Calculated properties

[G0W0@ωB97X-D3(BJ)//ωB97X-D3(BJ)] gaseous CoMe2, name: dimethylcobalt (remark: not checked against measurements): binding energy of occupied level 7 counted down from the HOMO, degenerate levels counted once = 11.8 eV, binding energy of occupied level 8 counted down from the HOMO, degenerate levels counted once = 12.6 eV, binding energy of occupied level 9 counted down from the HOMO, degenerate levels counted once = 12.6 eV, binding energy of occupied level 10 counted down from the HOMO, degenerate levels counted once = 13.2 eV, binding energy of occupied level 11 counted down from the HOMO, degenerate levels counted once = 13.3 eV, binding energy of occupied level 12 counted down from the HOMO, degenerate levels counted once = 13.4 eV